hydroxyl-covered (-111) face of monoclinic-phase HfO2 with 2.3 singly coordinated and 2.3 bridging OH species per nm², reaction Mo(CO)6 → MoC6O6* (in which the surface's O-H bond parts), simulation cell cross-section 1.31 nm² / r²SCAN+rVV10 / d_TS(C–O) of the bond formed in the reaction: 2.00 Å / d_TS(O–H) of the bond cleaved in the reaction: 1.47 Å / lower limit of the transition-state imaginary frequency: 191 1/cm
clean (100) surface of TiN, TiI4 adsorbed on a full inhibitor layer of butanethiol (bound by BuSH → C4H9S* + ½ H2; 5.6 per nm²), less one molecule per cell,, simulation cell cross-section 1.78 nm² / transition-state theory on r²SCAN+rVV10 (remark: not checked against measurements; the reference layer relaxed to a lower form; with estimated vibrations) / log10 of the rate coefficient for molecular desorption in s⁻¹ at 250 °C: 13.0
methylated a-SiO2 (SiOCH model) with 2.8 Si-CH3 and 1.4 OH per nm², H2 adsorbed on a full inhibitor layer of (dimethylamino)dimethyl(octyl)silane (bound by SiMe2(nOct)(NMe2) + H* → SiC10H23* + C2H7N; 0.7 per nm²), simulation cell cross-section 1.45 nm² / ωB97M-V//r²SCAN+rVV10 (remark: r2SCAN+rVV10 missed its lab check on layers' densities and losses; one patch of a glass that a learned potential made; the slab may have a lower form) / adsorption energy for molecular (undissociated) adsorption, negative if favourable: -0.10 eV